First-principles data

formula, space group, functional, interband ε_2 at 3 eV, interband ε_2 at 5 eV
Sn₄Sb₃Se, #65, r2SCAN+rVV10, 10, 2.5